Compound  Symmetry  System  Functional  Volume [Å³ per atom]
Zr2AgIn  Cmmm  -  r2SCAN+rVV10  21
BaLiSn  P63/mmc  -  HSEsol+SOC  32
CaAg4P2  Cmmm, orthorhombic  -  r²SCAN  18
Mg2LaHgP3  P6_3/mmc, hexagonal  -  HSE06  24
HgInBr  F-43m, cubic  -  HSE06  37
Mn3Co4Ge  I4/mmm, tetragonal  ε_biax = +0.8% in the (100) plane  PET-OMat-S (machine-learned potential)  12
CaTi2Ir2  I4/mmm, tetragonal  -  r²SCAN  19
MgAg2GeS4  I-42m, tetragonal  -  LDA  21